DFT results

r2SCAN+rVV10 on rev-vdW-DF2 geometries run on pristine Ni(111), ordered monolayer of the sulfonic acid C4H10O3S (R-SO3H → RSO3* + ½ H2, R = butyl), areal density 3.85 nm⁻², 1-molecule supercell (remark: not checked against measurements; uncertain by about 0.2 μB) finished: change in the ferromagnetic slab's spin moment on coating = 0.2 μB per molecule